{"compound": "bare TiN(100) surface", "system": "surface N atom (bonded to 5 Ti, and to W of the adsorbate; level with the adsorbate-free surface's top heavy atom) beside the adsorbed product of the step W(NtBu)2(NMe2)2 → W(NtBu)2(NMe2)* + NMe2*, 0.86 nm⁻² coverage", "method": "r2SCAN+rVV10", "remark": "the product may have lower forms", "smallest bond length d(N–Ti) [Å]": 2.03, "longest N-Ti bond distance [Å]": 2.21, "N–W bond length to the adsorbate [Å]": 2.07}